dielectric-dependent PBE0 run on a-Si0.9Al0.1O0.43N1.01 on top of 4H-SiC (remark: a learned potential made the glass) finished: theoretical insulator band gap = 5.529 eV
r2SCAN+rVV10 run on I4/mmm TiAl3(112) on R3c LiTaO3(11-20) (remark: this method failed a lab check: work of separation) finished: W_sep = 1.48 J m-2